bare TiN(100) surface, surface Ti atom (bonded to 5 N, and to Cl of the adsorbate; level with the adsorbate-free surface's top heavy atom; one of 4 alike) beside intact adsorbed SnCl4, coverage 0.86 per nm² by r2SCAN+rVV10 → Ti-N bond length (min) 2.10 Å, longest Ti-N bond distance 2.13 Å, surface–adsorbate Ti–Cl bond length 2.51 Å